Simulation summary

When Zn2HgBe3Te6 (P3m1, trigonal) is calculated with DFT (PBEsol), the C13 is 28.15 GPa, the C33 is 118.9 GPa, the C44 is 22.32 GPa, the VRH Poisson's ratio is 0.281, the longitudinal wave velocity of the polycrystalline aggregate is 3.818 km/s and the shear sound speed (polycrystalline) is 2.109 km/s.